First-principles data

Compound  Space group  System  Method  Remark  Result
(010)-oriented Ca2PdAu surface  #11  slab thickness = 4.5 Å  r²SCAN  doubtful  D(E) averaged from about 0.2 eV below to about 0.2 eV above E_F 0.534 states/eV per atom
alpha-Ta5Si3  I4/mcm  -  SCAN  -  D(E) averaged from about 0.4 eV below to about 0.4 eV above E_F 0.353 states/eV per atom
MgPb2Sn2Se5  #44  -  GGA-PBEsol  -  heat of formation -0.61 eV per atom
rhombohedral BiFeO3  -  Mn_Bi, 1 out of 6  r²SCAN  -  ΔE_sub -0.52 eV